Computed values

[r2SCAN] Ba3In2O5Se (P4/mmm), neutral copper interstitial (Cu_{i}), pure-element reservoirs, 33-atom supercell (remark: doubtful): defect formation energy = 2.3 eV
[rVV10] Ta4WTe10 (Cm), neutral tantalum vacancy (V_{Ta}) (site 4 of 4), pure-element reservoirs, 45-atom supercell: defect formation energy = 2.1 eV
[PBEsol] PrCo2Si2 (I4/mmm), neutral cobalt vacancy (V_{Co}), pure-element reservoirs, 25-atom supercell: defect formation energy = 1.7 eV
[r2SCAN] Y3Ru2Ni (P4/mmm), neutral ruthenium on the yttrium site (Ru_{Y}) (8-fold site), pure-element reservoirs, 24-atom supercell (remark: doubtful: a label or description may not fit the structure that was computed): defect formation energy = 2.1 eV
[r2SCAN] CaLaN4 (C2), neutral N vacancy (site 1 of 2), 24-atom cell, from the pure elements: defect formation energy = 0.1 eV
[PBEsol] Rh2CuAl (P4/mmm), neutral aluminum on the rhodium site (Al_{Rh}), pure-element reservoirs, 32-atom supercell: defect formation energy = -0.4 eV
[MACE-MPA-0 (machine-learned potential)] Al7As3Sb4 (R3m), neutral antimony on the arsenic site (Sb_{As}) (site 3 of 3), pure-element reservoirs, 42-atom supercell: defect formation energy = 0.6 eV
[r2SCAN] Nb2Ni3Si (R-3m), neutral Si-on-Ni antisite, 24-atom cell, from the pure elements: defect formation energy = -1.3 eV
[r2SCAN] Ni5ZnAl2 (Cmmm), neutral nickel vacancy (V_{Ni}) (site 3 of 3), pure-element reservoirs, 32-atom supercell: defect formation energy = 1.5 eV
[MACE-MPA-0 (machine-learned potential)] Pb6Sn2Se7Te (Pm), neutral Se vacancy (site 1 of 7), 32-atom cell, from the pure elements: defect formation energy = 1.8 eV
[HSE06] PbCd3Se2Te2 (Pm), neutral tellurium on the cadmium site (Te_{Cd}) (site 3 of 3), pure-element reservoirs, 32-atom supercell: defect formation energy = 2.3 eV
[HSE06] Ga4AlSb5 (I-4m2), neutral Al vacancy, 50-atom cell, from the pure elements (remark: doubtful: it includes the strain energy of another functional's geometry): defect formation energy = 3.3 eV
[LDA] CaZn3F8 (Cm), neutral fluorine vacancy (V_{F}) (site 4 of 8), pure-element reservoirs, 36-atom supercell (remark: doubtful: it includes the strain energy of another functional's geometry): defect formation energy = 5.5 eV
[r2SCAN] Ni2Si (Pmmn), neutral silicon on the nickel site (Si_{Ni}) (13-fold site), 36-atom simulation cell, Si-rich chemical potentials: defect formation energy = 1.1 eV
[r2SCAN] Mg2Rh5CoB2 (P4/mbm), neutral magnesium vacancy (V_{Mg}), pure-element reservoirs, 40-atom supercell: defect formation energy = 3.1 eV
[MACE-MPA-0 (machine-learned potential)] SnPt2S2Se4 (C2/m), neutral platinum on the sulfur site (Pt_{S}), pure-element reservoirs, 27-atom supercell (remark: doubtful: it includes the strain energy of another functional's geometry): defect formation energy = 1.2 eV
[r2SCAN] La3ScO6 (Amm2), neutral La vacancy (site 2 of 2), 30-atom cell, from the pure elements: defect formation energy = 13.6 eV
[vdW-DF2] HgBr2 (P-3m1), neutral copper interstitial (Cu_{i}), 27-atom simulation cell, Br-rich chemical potentials (remark: doubtful: it includes the strain energy of another functional's geometry): defect formation energy = 0.7 eV
[optB88-vdW] TiSnTaS6 (Cm), neutral tin self-interstitial (Sn_{i}), pure-element reservoirs, 27-atom supercell (remark: doubtful: it includes the strain energy of another functional's geometry): defect formation energy = 1.5 eV
[PBEsol] ordered Ga0.5Al0.5As0.25Sb0.75 (Cm), neutral gallium self-interstitial (Ga_{i}), pure-element reservoirs, 48-atom supercell (remark: doubtful: it relaxed to a cell whose proportions differ from the given one's by over 8%): defect formation energy = 1.3 eV
[TM] Ir3Ni (Pmmm), neutral Ni vacancy, 32-atom cell, Ir-rich (remark: doubtful: it includes the strain energy of another functional's geometry): defect formation energy = 2.1 eV
[MACE-MPA-0 (machine-learned potential)] TaVSi (P-62m), neutral vanadium on the silicon site (9-fold site), pure-element reservoirs, 27-atom supercell: defect formation energy = 3.0 eV
[optPBE-vdW] Y2SnN (R-3m), neutral nitrogen vacancy (V_{N}), pure-element reservoirs, 28-atom supercell: defect formation energy = 4.6 eV
[PET-MAD-S 1.6 (machine-learned potential)] Hf3NbMo2N6 (R3), neutral hafnium vacancy (V_{Hf}) (site 1 of 3), pure-element reservoirs, 48-atom supercell: defect formation energy = 3.1 eV
[MACE-MPA-0 (machine-learned potential)] Ga2SeS (R-3m), neutral S vacancy, 32-atom cell, from the pure elements (remark: doubtful: it includes the strain energy of another functional's geometry): defect formation energy = 2.6 eV
[r2SCAN] Mg6Y2Zr (P6/mmm), neutral hydrogen interstitial (H_{i}), pure-element reservoirs, 27-atom supercell: defect formation energy = -0.7 eV
[HSE06+D3(BJ)] InGaSeTe (P3m1), neutral Se vacancy (site 2 of 3), 36-atom cell, from the pure elements (remark: doubtful: it includes the strain energy of another functional's geometry): defect formation energy = 3.3 eV
[LDA] Zn4Al3 (P63/m), neutral zinc vacancy (V_{Zn}) (next to 3 Al and 9 Zn), 28-atom simulation cell, Al-rich chemical potentials (remark: doubtful: it includes the strain energy of another functional's geometry): defect formation energy = 0.3 eV
[SOGGA] Ni9In2Sb (P4/mmm), neutral nickel vacancy (V_{Ni}) (site 4 of 4), pure-element reservoirs, 48-atom supercell (remark: doubtful: it includes the strain energy of another functional's geometry): defect formation energy = 1.3 eV
[HSE06] Zr3Mo3N4 (R32), neutral hydrogen interstitial (H_{i}), pure-element reservoirs, 40-atom supercell (remark: doubtful: it includes the strain energy of another functional's geometry): defect formation energy = 0.1 eV
[vdW-DF2] Sr6CSeCl6 (P4/mmm), neutral C-on-Cl antisite (site 1 of 3), 28-atom cell, from the pure elements (remark: doubtful: it includes the strain energy of another functional's geometry): defect formation energy = 6.8 eV
[HSE06] HfTiMoSi6 (P2), neutral silicon on the titanium site (Si_{Ti}), pure-element reservoirs, 36-atom supercell (remark: doubtful: it includes the strain energy of another functional's geometry): defect formation energy = 4.8 eV